First-principles data

crystal	system	method	remark	initial-state contribution to the In 1s binding energy shift from the average over In atoms in the defect-free film [eV]	change in the atom's initial-state In 1s binding energy on introducing the defect [eV]
low-density a-InGaZnO4 model with ρ = 5.53 g·cm⁻³	In atom (neighbours O at 2.06, 2.08, 2.08 and 2.09 Å; nearest metal In at 3.16 Å; 2.26 Å from the defect) at an O vacancy (charge +2; the missing O was bonded to 1 In, 1 Ga and 1 Zn; nearest metals Ga at 2.0 Å, Zn at 2.1 Å, In at 2.3 Å, Ga at 2.6 Å and Ga at 3.3 Å)	r2SCAN	not checked against measurements; a learned potential made the glass; includes a lasting rearrangement of the glass; without the cell's charged background, about 0.2 eV higher per unit of positive charge; with the core hole its sign may differ	0.77	0.53